First-principles data

Formula & Symmetry & Case & Theory & Remark & Result \\
\hline
CaMg5Se6 & C2/m & neutral Se interstitial, 36-atom cell, from the pure elements & optB88-vdW & doubtful: it includes the strain energy of another functional's geometry & energy of formation 1.98 eV \\
orthorhombic Pd3LiSr3 & Cmcm & - & PET-MAD-S 1.6 (machine-learned potential) & - & VRH shear modulus G 18.68 GPa; Hill Young's modulus EH 49.36 GPa; maximum zone-centre phonon frequency ω_max of the modelled cell 353.1 1/cm; Poisson's ratio (Voigt–Reuss–Hill average) 0.322; longitudinal wave velocity of the polycrystalline aggregate 3.580 km/s; polycrystalline transverse sound velocity 1.836 km/s \\
orthorhombic ordered Ni5AsTe1.5Se0.5 & Amm2 & - & r2SCAN+D3(BJ) & - & cell volume per atom 15.5 Å³ per atom \\
GaAl2BP4 & P3m1 & (11-20) surface, 9.2 Å film & HSE03 & - & computed bandgap 1.65 eV \\
Al3NiTi2 & - & (10-10) thin film, approximately 9 Å thick, indexed in the unit cell of the ordered structure & WC & - & magnetic moment 0.20 μB per atom \\
orthorhombic Al2PdPtBa & Cmme & - & HISS & - & density of states within about 0.2 eV of the Fermi energy 0.527 states/eV per atom \\
cubic Co21Mn2B6 & Fm-3m & - & DFT-r2SCAN & - & E_f -0.14 eV atom⁻¹ \\
cubic CoIrTiSi & F-43m & germanium dopant on a silicon site (Ge_Si), 1-in-8 replacement & DFT-r2SCAN & not the ground state & energy of substitution 0.75 eV \\
HfNbSeTe3 & Pm & - & vdW-DF-C09 & - & density of states within about 0.4 eV of the Fermi energy 0.513 states/eV per atom \\
monoclinic Al2Ga3BAs6 & Cm & - & DFT-HSE06 & - & cell volume per atom 21.2 Å³ per atom \\
Pb2AlHf5 & - & (101) thin film, t ≈ 7 Å, outermost Pb atoms replaced with Sn & DFT-HSE06 & - & workfunction 3.64 eV \\
monoclinic RbO3 (rubidium ozonide) & P21/c & - & SevenNet-0 (machine-learned potential) & - & cell volume per atom 19.1 Å³ per atom \\
monoclinic Cu4Au8Ba & C2/m & neutral gold-site vacancy (V_Au) (14-fold site), relative to the pure elements, supercell of 26 atoms & PET-MAD-S 1.6 (machine-learned potential) & - & energy of formation 0.44 eV \\
MgBeSn2As4 & I-4 & - & mBEEF & - & mh* (harmonic average over directions) 0.182 m_e \\
trigonal Al8Hf3Sc & P3m1 & neutral nitrogen interstitial (N_i), calculated in a cell of 36 atoms & DFT-r2SCAN & - & maximum atomic displacement in the host lattice 0.226 angstrom \\
Na4CoO4 & P-1 & neutral O vacancy (site 3 of 4), 36-atom cell, from the pure elements & r2SCAN+rVV10 & not the ground state; doubtful: it includes the strain energy of another functional's geometry & energy of formation 3.18 eV \\
(010)-oriented orthorhombic ordered Sc0.4In0.4Ga0.2N surface & Immm & d_slab = 6.8 Å & sX-LDA & - & computed bandgap 1.25 eV \\
Cs2IrCl4Br2 & I4/mmm & - & DFT-r2SCAN & - & density of states within about 0.4 eV of the Fermi energy 0.544 states/eV per atom; spin polarization around the Fermi energy -56.50 %; max. atomic spin moment ms 0.565 μB \\
orthorhombic NbO2I & Pnma & two-dimensional structure, 2-layer slab & TASK & - & ionization energy 6.00 eV \\
AlB2PAs2 & Imm2 & (100) surface, 5.3 Å film & HSE12s & - & ionization energy 5.75 eV \\
(001)-oriented orthorhombic AgCsCl2 surface & - & d_slab = 8.3 Å & DFT (LDA) & - & computed Eg (direct) 2.556 eV \\
hexagonal Zr5Sb3 & P63/mcm & neutral antimony self-interstitial (Sb_i), 48-site supercell, μ_Sb at the Sb-rich limit & MACE-MPA-0 (machine-learned potential) & - & energy of formation -0.80 eV \\
orthorhombic FeRu5Sc6 & Immm & neutral scandium-on-ruthenium antisite defect (Sc_Ru) (site 2 of 3), calculated in a cell of 24 atoms & MGGAC & - & density of states within about 0.4 eV of the Fermi energy 0.599 states/eV per atom; spin polarization around the Fermi energy -14.40 %; total spin magnetic moment of the cell 2.859 μB; max. atomic spin moment ms 2.188 μB \\
(11-20)-oriented rhombohedral AlPdSrBa surface & R3m & d_slab = 11.0 Å & DFT-PBEsol & - & density of states within about 0.2 eV of the Fermi energy 0.911 states/eV per atom \\